DFT results

PBEsol+DMFT run on cubic V7Rh (space group Im-3m) finished: maximum long-time d-shell magnetic moment in the paramagnetic phase = 0.260 μ_B, largest instantaneous d-shell magnetic moment = 1.904 μ_B, QP mass enhancement = 1.313
PBEsol+DMFT run on tetragonal Mn4Al3GaGe4 (space group I4mm) finished: maximum long-time d-shell magnetic moment in the paramagnetic phase = 2.134 μ_B, largest instantaneous d-shell magnetic moment = 2.704 μ_B